## hexagonal La2O3 (space group P-3m1, trigonal), F_O–Al_La center, energetically preferred configuration in each charge state
DD-r2SCAN results
remark: not checked against measurements
V_rel (q = 0): -2.7 Å^3

## intermetallic Ru2Al3 (space group I4/mmm, tetragonal), Al_i, Al-Al split interstitial at an Al site, axis close to ⟨010⟩
DFT (r2SCAN) results
defect relaxation volume (125-site supercell): 23.7 Å^3

## AlN (aluminum nitride), Si_i, at the lowest point of the migration energy curve
DFT (r2SCAN) results
remark: a rival form or path lies close; not checked against measurements
V_rel (q = 0): 22.6 Å^3

## diamond cubic Si (space group Fd-3m), Y on Si's site, in its lowest form at each charge
DD-r2SCAN results
V_rel (q = 0): 12.0 Å^3
lower bound over defect orientations of the formation energy change per unit tensile biaxial strain in the (001) plane, defect charge 0: -131 meV/%
maximum dE_f/dε over defect orientations for biaxial tensile strain in the (001) plane, charge state 0: -75 meV/%
strain sensitivity of the defect formation energy under [110] uniaxial tensile stress, signed minimum over orientations (q = 0): -85 meV/%
strain sensitivity of the defect formation energy under [110] uniaxial tensile stress, signed maximum over orientations (q = 0): -29 meV/%

## ZnO (zinc oxide), Mn_i, at the lowest point of the migration energy curve
hybrid DFT (HSE06) results
remark: a rival form or path lies close; not checked against measurements
charge-state +2 relaxation volume, Fermi level pinned to the valence band edge: 17.8 Å^3
relaxation volume ΔV_rel of the +2 charge state, Fermi energy at the conduction band edge: 23.0 Å^3

## C-type Y2O3, V_O–N_O center, at the lowest point of the migration energy curve
DFT-PBEsol results
remark: a rival form or path lies close; not checked against measurements
charge-state +1 relaxation volume, Fermi level pinned to the valence band edge: 4.1 Å^3
relaxation volume ΔV_rel of the +1 charge state, Fermi energy at the conduction band edge: 8.2 Å^3

## monoclinic Ga2O3, Cu_Ga, energetically preferred configuration in each charge state
DFT (r2SCAN) results
remark: not checked against measurements
charge-state +1 relaxation volume, Fermi level pinned to the valence band edge: -0.6 Å^3
relaxation volume ΔV_rel of the +1 charge state, Fermi energy at the conduction band edge: 6.6 Å^3

## Nb, V_Nb–Si_Nb center, at the lowest point of the migration energy curve
RPBE results
remark: the same calculation in PBEsol missed its lab check
Ω_rel: -14.1 Å^3

## B2 RuAl (space group Pm-3m), Li on Al's site
DFT (r2SCAN) results
remark: not checked against measurements
Ω_rel: -1.5 Å^3
slope of the defect formation energy versus biaxial strain in the (001) plane (tensile positive): 22 meV/%
dE_f/dε (uniaxial stress ∥ [100], tensile ε > 0): 7 meV/%

## Mo (space group Im-3m, cubic), B_i
DFT (r2SCAN) results
defect relaxation volume (216-site supercell): 10.1 Å^3
distance from the point-defect atom to the closest molybdenum atom: 1.99 Å
Bader charge of the B defect atom: -1.10 e

## beta-Si3N4, Au_i, energetically preferred configuration in each charge state
DFT (r2SCAN) results
remark: not checked against measurements
charge-state -1 relaxation volume, Fermi level pinned to the valence band edge: 5.5 Å^3
relaxation volume ΔV_rel of the -1 charge state, Fermi energy at the conduction band edge: 3.2 Å^3
formation energy shift per percent of tensile biaxial (001) strain, q = -1, at E_F = E_V: -157 meV/%
slope of defect formation energy vs. tensile strain, uniaxial stress along [100], charge -1, Fermi level at the valence band edge: -45 meV/%

## 4H-SiC, H_i, at the lowest point of the migration energy curve
hybrid DFT (HSE06) results
remark: a rival form or path lies close; not checked against measurements
charge-state -1 relaxation volume, Fermi level pinned to the valence band edge: 2.6 Å^3
relaxation volume ΔV_rel of the -1 charge state, Fermi energy at the conduction band edge: 2.3 Å^3